DFT results

[r2SCAN+rVV10] CdGa4Sb4Se in Imm2: bulk modulus K = 54 GPa
[r²SCAN] Fe3Mo5N8 in C2/m: atomic volume = 9.8 Å³ per atom
[r²SCAN] CaIrSn2(170) slab in Cmcm: work function Φ = 3.46 eV
[Boltzmann equation in the hybrid HSE06] CaFe2O4-type SrY2O4: off-diagonal fraction κOD/κL at 300 K from phonon Boltzmann transport at the HSE06 level = 12.01 %, HSE06 anisotropy ratio (max/min) of the lattice thermal conductivity at 300 K = 2.57, HSE06 lattice thermal conductivity along the least conductive direction at 300 K = 2.60 W/(m·K), mean fractional phonon linewidth ⟨Γ/ω⟩ at T = 300 K from HSE06 = 2.6 %, direction-averaged lattice thermal conductivity κ_lat at 300 K from the HSE06 phonon BTE = 4.02 W/(m·K); vs experiment: thermal conductivity = 7.6 W/(m K) (polycrystal, 300 K, 98.8% dense, laser flash)